DFT results

| Crystal | Case | Theory | Remark | Result |
|---|---|---|---|---|
| hydroxylated anatase TiO₂ (001) facet with 4.7 singly coordinated OH groups per nm² | C atom (bonded to H and 2 N) of intact adsorbed imidazole, areal coverage of 0.78 per square nanometer | r2SCAN+rVV10 | the real surface's full reconstruction is left out | bond distance R(C–H) 1.08 Å; shortest C–N bond 1.33 Å; longest C–N bond length 1.34 Å; z coordinate relative to the highest non-hydrogen atom of the slab without adsorbate 1.2 Å |
| TMS-functionalized α-cristobalite SiO₂(101) with 2.4 O-TMS and 2.4 OH per nm² | C atom (in CH2; bonded to 2 H, and to C and Si of the surface) of reacted CH2 (turned into C2H5 (with CH3 from the slab, on Si)), areal coverage of 0.61 per square nanometer | r2SCAN+rVV10 | one of several forms of this termination; other products may be lower | bond distance R(C–H) 1.10 Å; C–C bond length to the surface 1.53 Å; d(C–Si_surf) 1.89 Å; z coordinate relative to the highest non-hydrogen atom of the slab without adsorbate -1.2 Å |
| bare GaN(10-10) | C atom (in CH3; bonded to 3 H, and to Ga of the surface) of reacted AlMe2Cl (split into CH3AlCl (on Ga and N) and CH3 (on Ga)), coverage 1.01 per nm² | r2SCAN+rVV10 | other products may be lower | bond distance R(C–H) 1.09 Å; d(C–Ga_surf) 1.97 Å; z coordinate relative to the highest non-hydrogen atom of the slab without adsorbate 2.0 Å |
| hydroxylated (1̄11) face of monoclinic-phase ZrO₂ bearing 4.5 bridging OH groups per square nanometer | C atom (bonded to 3 H and C; one of 2 alike) of intact adsorbed AlMe2(OiPr), areal coverage of 0.75 per square nanometer | r2SCAN+rVV10 | a bond of the surface opens | bond distance R(C–H) 1.09 Å; r(C-C) 1.52 Å; z coordinate relative to the highest non-hydrogen atom of the slab without adsorbate 2.4 Å |
| hydroxylated (001) face of monoclinic-phase HfO₂ bearing 7.6 bridging OH groups per square nanometer | C atom (bonded to H and 2 C; one of 3 alike) of intact adsorbed HfCp(NMe2)3, areal coverage of 0.95 per square nanometer | r2SCAN+rVV10 | partly dissociated, with a bond stretched by over 18%; at best metastable, as a reacted form is lower | bond distance R(C–H) 1.08 Å; smallest bond length d(C–C) 1.39 Å; maximum C–C bond length 1.41 Å; z coordinate relative to the highest non-hydrogen atom of the slab without adsorbate 2.4 Å |
| hydroxylated α-Al₂O₃(11̄02) (4.1 terminal OH/nm², 4.1 bridging OH/nm²) | C atom (bonded to 3 H and C) of intact adsorbed acetic acid, areal coverage of 0.82 per square nanometer | r2SCAN+rVV10 | a bond of the surface opens | bond distance R(C–H) 1.09 Å; r(C-C) 1.52 Å; z coordinate relative to the highest non-hydrogen atom of the slab without adsorbate 1.1 Å |
| bare Co(0001) | C atom (bonded to 3 H and C) of intact adsorbed butanal, coverage 1.19 per nm² | r2SCAN+rVV10 | - | bond distance R(C–H) 1.09 Å; r(C-C) 1.52 Å; z coordinate relative to the highest non-hydrogen atom of the slab without adsorbate 4.9 Å |
| bare β-Ga2O3(010) | C atom (in C6H18HfN3; bonded to 3 H and N; 2.4 Å above the adsorbate-free surface's top heavy atom) of the adsorbed product of the step Hf(NMe2)4 → Hf(NMe2)3* + NMe2*, coverage 0.73 per nm² | r2SCAN+rVV10 | the surface is metastable, as it has a lower form; the product may have lower forms | bond distance R(C–H) 1.09 Å; bond distance R(C–N) 1.48 Å |